1. SiOCH, modeled as methylated amorphous SiO2 with 2.8 Si-CH3 and 1.4 OH per nm², reaction O-H* + Ta(NMe2)5 → O-Ta(NMe2)4* + HNMe2 (Ta(NMe2)5 = pentakis(dimethylamido)tantalum) at a full inhibitor layer of acetic acid (bound by AcOH + OH* → C2H3O2* + H2O; 0.7 per nm²), 1.45 nm² cell, gas at 10 Pa: transition-state theory on ωB97M-V//r2SCAN+rVV10 (remark: not checked against measurements; one patch of a glass that a learned potential made; the slab may have a lower form; with estimated vibrations) log10 of the net rate per site in s⁻¹, ignoring competing reactions (150 °C) -5.3, log10 of the net rate per site in s⁻¹, ignoring competing reactions (250 °C) -4.7, log10 of the net rate per site in s⁻¹, ignoring competing reactions (350 °C) -4.2
2. W (110), bare, reaction CoCp2 → C10H9Co* + H* (by C-H scission; CoCp2 = bis(cyclopentadienyl)cobalt), 1.13 nm² cell, gas at 10 Pa: transition-state theory on rev-vdW-DF2//r2SCAN+rVV10 (remark: this method missed its lab check on sticking probabilities; assumes that the H is carried off; the adsorbed molecule has a nearly broken bond) log10 of the net rate per site in s⁻¹, ignoring competing reactions (150 °C) -2.1, log10 of the net rate per site in s⁻¹, ignoring competing reactions (250 °C) 1.0, log10 of the net rate per site in s⁻¹, ignoring competing reactions (350 °C) 3.0, log10 of the net rate per site in s⁻¹, ignoring competing reactions (450 °C) 4.0
3. Ru (0001), bare, reaction MoCl5 → MoCl4* + Cl* at a full inhibitor layer of acetylacetone (enol) (bound by Hacac → C5H7O2* + ½ H2; 2.5 per nm²), 1.57 nm² cell, gas at 10 Pa: transition-state theory on optB88-vdW//r2SCAN+rVV10 (remark: not checked against measurements; from a constrained structure, not a true saddle; its electronic state is in doubt; the adsorbed precursor is ionized, so this holds only at about one per cell; the inhibitors move aside, over an unknown barrier; the rate leaves out the wait in a deeper state, so may be far too fast; the top may be a constrained point on the way into the layer; with estimated vibrations) log10 of the net rate per site in s⁻¹, ignoring competing reactions (250 °C) 4.1, log10 of the net rate per site in s⁻¹, ignoring competing reactions (400 °C) 4.1, log10 of the net rate per site in s⁻¹, ignoring competing reactions (550 °C) 4.0
4. a-Si3N4 slab terminated by NH2 (4.3 nm⁻²) and NH (4.3 nm⁻²), reaction N-H* + MoO2Cl2 → N-MoO2Cl* + HCl at a full inhibitor layer of CF3C2H4SH (bound by CF3C2H4SH + NH2* → C3H4SF3* + NH3; 3.4 per nm²), 1.16 nm² cell, gas at 10 Pa: transition-state theory on optB88-vdW//r2SCAN+rVV10 (remark: not checked against measurements; an unconfirmed saddle; its edge-sharing tetrahedra may be unusually reactive; one patch of a glass that a learned potential made; the separated products may be too high; the slab has a lower form; with estimated vibrations) log10 of the net rate per site in s⁻¹, ignoring competing reactions (250 °C) -9.7, log10 of the net rate per site in s⁻¹, ignoring competing reactions (400 °C) -7.6, log10 of the net rate per site in s⁻¹, ignoring competing reactions (550 °C) -6.2
5. amorphous Al2O3 with 7.2 OH/nm², reaction C11H19O2* + H* → Hthd at a full inhibitor layer of 2,2,6,6-tetramethyl-3,5-heptanedione (enol) (bound by Hthd + OH* → C11H19O2* + H2O; 1.8 per nm²), 1.11 nm² cell: transition-state theory on HSE06-D3(BJ)//r2SCAN+rVV10 (remark: r2SCAN+rVV10 missed its lab check on layers' densities and losses; crowded by its periodic images; one patch of a glass that a learned potential made; the slab has a lower form) log10 of the net rate per site in s⁻¹, ignoring competing reactions (150 °C) -12.8, log10 of the net rate per site in s⁻¹, ignoring competing reactions (250 °C) -6.8, log10 of the net rate per site in s⁻¹, ignoring competing reactions (350 °C) -2.7, log10 of the net rate per site in s⁻¹, ignoring competing reactions (450 °C) 0.2
6. bare (100) face of TiN, reaction Ru(tmm)(CO)3 → C7H5O3Ru* + H* (by C-H scission, with the H going to the surface's N; Ru(tmm)(CO)3 = tricarbonyl(trimethylenemethane)ruthenium), 1.16 nm² cell, gas at 10 Pa: transition-state theory on optB88-vdW//r2SCAN+rVV10 (remark: r2SCAN+rVV10 missed its lab check on sticking probabilities; the product can fall back, so it assumes a further step that takes 1 s; with estimated vibrations) log10 of the net rate per site in s⁻¹, ignoring competing reactions (150 °C) -18.9, log10 of the net rate per site in s⁻¹, ignoring competing reactions (250 °C) -18.2, log10 of the net rate per site in s⁻¹, ignoring competing reactions (350 °C) -17.8, log10 of the net rate per site in s⁻¹, ignoring competing reactions (450 °C) -17.4
7. Cu (111), bare, reaction [C2H5O]* + Hf(NMe2)4 → NMe2* + [C2H5O]Hf(NMe2)3 (Hf(NMe2)4 = tetrakis(dimethylamido)hafnium) at a full inhibitor layer of ethanol (bound by EtOH → C2H5O* + ½ H2; 4.7 per nm²), less one molecule per cell,, 1.48 nm² cell, gas at 10 Pa: transition-state theory on rev-vdW-DF2//r2SCAN+rVV10 (remark: not checked against measurements; from a constrained structure, not a true saddle; the top may be a constrained point on the way into the layer; with estimated vibrations) log10 of the net rate per site in s⁻¹, ignoring competing reactions (150 °C) -6.3, log10 of the net rate per site in s⁻¹, ignoring competing reactions (250 °C) -6.1, log10 of the net rate per site in s⁻¹, ignoring competing reactions (350 °C) -6.0
8. amorphous HfO2 with 6.7 OH/nm², reaction O-H* + Hf(OtBu)4 → O-Hf(OtBu)3* + tBuOH (Hf(OtBu)4 = tetrakis(tert-butoxo)hafnium) at a full inhibitor layer of trimethoxy(propyl)silane (bound by Si(nPr)(OMe)3 + H* → SiC5H13O2* + CH4O; 2.5 per nm²), less one molecule per cell,, 1.19 nm² cell, gas at 10 Pa: transition-state theory on r2SCAN+rVV10 (remark: not checked against measurements; crowded by its periodic images; from a constrained structure, not a true saddle; one patch of a glass that a learned potential made; the top may be a constrained point on the way into the layer; with estimated vibrations) log10 of the net rate per site in s⁻¹, ignoring competing reactions (150 °C) -8.6, log10 of the net rate per site in s⁻¹, ignoring competing reactions (250 °C) -8.5, log10 of the net rate per site in s⁻¹, ignoring competing reactions (350 °C) -8.5